First-principles data

Compound; Symmetry; System; Theory; Remark; Defect formation energy [eV]
orthorhombic Rh2AgZn3; Cmmm; neutral antisite Ag on the Zn sublattice (14-fold site), 24-atom host supercell, chemical potentials taken from the elemental phases; DFT (PBEsol); -; 1.23
trigonal Ti9VSi6; P312; neutral vacant Ti site (site 2 of 4), 32-atom host supercell, chemical potentials taken from the elemental phases; r2SCAN meta-GGA; -; 2.78
triclinic Au3Cu7; P-1; neutral antisite Cu on the Au sublattice (next to 2 Au and 10 Cu), Cu-rich environment, 30 atoms per supercell; DFT (PBEsol); -; 0.09
cubic V6CoPd; Pm-3; neutral vacant Pd site, 32-atom host supercell, chemical potentials taken from the elemental phases; r2SCAN meta-GGA; -; 3.67
tetragonal HfNbRh6; P4/mmm; neutral vacant Hf site, 32-atom host supercell, chemical potentials taken from the elemental phases; HSE06 hybrid DFT; doubtful: it includes the strain energy of another functional's geometry; 6.41
tetragonal Mg2Y3Sc; P4/mmm; neutral antisite Y on the Sc sublattice, 54-atom host supercell, chemical potentials taken from the elemental phases; r2SCAN+rVV10; -; 0.07
rhombohedral Ti2V2W3; R-3m; neutral antisite vanadium on the W sublattice (8-fold site), 28-atom host supercell, chemical potentials taken from the elemental phases; HSE06 hybrid DFT; doubtful: it includes the strain energy of another functional's geometry; 0.24
orthorhombic Sc3TiN4; Cmmm; neutral vacant Sc site (site 1 of 2), 32-atom host supercell, chemical potentials taken from the elemental phases; r2SCAN meta-GGA; -; 4.79
ZrTaV2Ge2; P4mm; neutral Ge vacancy (next to 4 Ta, 4 V and 1 Zr), 24-atom cell, from the pure elements; r2SCAN meta-GGA; -; 4.09
ZnGa2SnN4; I-4; neutral Sn-on-Ga antisite (site 1 of 2), 40-atom cell, from the pure elements; N12; doubtful: it includes the strain energy of another functional's geometry; 2.13
tetragonal TaNb4Cu4Si4; I4/m; neutral vacant Nb site, 26-atom host supercell, chemical potentials taken from the elemental phases; PET-OMat-S (machine-learned potential); -; 3.31
trigonal LaNiO6At; P312; neutral O self-interstitial, 27-atom host supercell, chemical potentials taken from the elemental phases; r2SCAN meta-GGA; -; 1.65